compound, symmetry, system, method, result
AgScHfSe₄, "P4₁22, no. 91", (103) face, r2SCAN, surface energy 0.6 J/m²
W₂O₄(P₂O₇), "Pnma, no. 62", -, r2SCAN+rVV10, mean surface energy of the equilibrium shape 0.50 J/m²; flatness of the equilibrium shape 1.05
Pr5Th3N8, R-3m, -, r2SCAN, bulk modulus 157 GPa
YGaF6, R-3, -, r2SCAN+rVV10, density 4.15 g/cm³; energy above competing phases 61 meV/atom; cohesive energy 5.27 eV/atom
CaNd₂Os₃Si₉, "Fmm2, no. 42", (310) face, r2SCAN, surface energy 1.4 J/m²
Sn₂Nb₃O₉, "I23, no. 197", -, r2SCAN, density 5.67 g/cm³; energy above competing phases 169 meV/atom; cohesive energy 6.00 eV/atom; states at Fermi level 0.23 per eV per atom
LaAsO₄ (lanthanum orthoarsenate), "I4₁/amd, no. 141", -, HSE06, static dielectric constant 10
LaAsS, Pnma, -, r2SCAN, formation energy -1.9 eV per atom
LiPtBi, "P6₃/mmc, no. 194", -, r2SCAN+rVV10, formation energy -0.4 eV per atom
alpha-aluminium trifluoride, -, -, r2SCAN, magnetic moment 0.0 μB per atom
Mg₂Ta₂W₄Ru₃, "I4/mmm, no. 139", -, r2SCAN, bulk modulus 158 GPa
ThMgPN, "P4/nmm, no. 129", -, HSE06, magnetic moment 0.0 μB per atom
KNa₂BiO₄, "P2/c, no. 13", -, HSE06, calculated band gap 2.8 eV
Bi₂O₃ (bismuth sesquioxide), "I2₁3, no. 199", -, HSE06, magnetic moment 0.0 μB per atom
SrRhGe₃, "I4mm, no. 107", -, r2SCAN, density 6.75 g/cm³; energy above competing phases -7 meV/atom; cohesive energy 4.38 eV/atom; states at Fermi level 0.33 per eV per atom
MgZn(NH₂)₂F₂, "P2₁, no. 4", -, HSE06, calculated least direct gap 4.84 eV; density 2.18 g/cm³; energy above competing phases 100 meV/atom